[HSE06] CuAg5(010) slab (space group No. 38), 5.6 Å slab: vacuum work function = 4.1 eV
[HSE12] LaY3In2 (space group Pmc21), (110) surface, 4.7 Å film: vacuum work function = 3.4 eV
[PBEsol] ScRh2Si (space group I4/mmm), (100) surface, 8.2 Å film: vacuum work function = 4.0 eV
[PBEsol] In4AgRh5(101) slab (space group No. 123), 9.4 Å slab: vacuum work function = 4.1 eV
[r²SCAN+SOC] PdAu2Al6 (space group Immm), (100) surface, 6.3 Å film: vacuum work function = 4.7 eV
[r2SCAN] MnCoPt2Ni2 (space group P2/m), (001) surface, 12.7 Å film: vacuum work function = 4.9 eV
[r2SCAN] Ti5Te4(101) slab (space group No. 87), 10.3 Å slab: vacuum work function = 3.6 eV
[r²SCAN+SOC] ZrTe2(010) slab (space group No. 12), 5.8 Å slab: vacuum work function = 4.5 eV
[r2SCAN] CuNi(100) slab (space group No. 62), 7.0 Å slab (remark: doubtful): vacuum work function = 4.7 eV
[LDA] Al5Ni(110) slab (space group No. 123), 3.9 Å slab: vacuum work function = 4.4 eV
[rev-vdW-DF2] AlPdMg4, (100)-oriented film, about 10 Å thick, with cadmium in place of the outermost magnesium: vacuum work function = 4.3 eV
[r2SCAN] ZrAgAl, (100) film, about 11 Å thick, with Zn for the outermost Ag: vacuum work function = 3.6 eV
[r2SCAN] PtY2Te, (11-20)-oriented film, ca. 10 Å thick, in the ordered crystal's own setting: vacuum work function = 3.4 eV
[PBEsol] NiCoCaSi2(100) slab (space group No. 119), 7.7 Å slab: vacuum work function = 4.1 eV
[SCAN+rVV10] W2Ti2C3(010) slab (space group No. 12), 7.6 Å slab: vacuum work function = 3.8 eV
[HSE06] Ga4PdRh2Y(11-20) slab (space group No. 166), 4.2 Å slab: vacuum work function = 4.2 eV
[r2SCAN] AuCu3-type Sn3Yb(111) slab, 8.0 Å slab: vacuum work function = 3.8 eV
[PBEsol] NaCl-type PuSb(001) slab, 6.2 Å slab: vacuum work function = 4.5 eV
[r2SCAN] Y4ZnC2Bi(11-20) slab (space group No. 187), 5.4 Å slab: vacuum work function = 3.2 eV
[r2SCAN] PdTa5(100) slab (space group No. 65), 6.9 Å slab: vacuum work function = 4.6 eV
[HSE06] Pt7MnSi2(100) slab (space group No. 139), 3.9 Å slab (remark: not the ground state): vacuum work function = 5.1 eV
[PBEsol] Co3FeSc2, (10-10)-oriented film, slab thickness of about 8 Å, indexed in the ordered cell, Sc atoms nearest the surface replaced with Zr: vacuum work function = 3.7 eV
[LDA+U] Sn2NiF6, Ga substituting for Ni in a sheet, 1 in 4: vacuum work function = 4.5 eV
[r2SCAN] CoNiW2P4 (space group P-3m1), (10-10) surface, 8.6 Å film: vacuum work function = 5.1 eV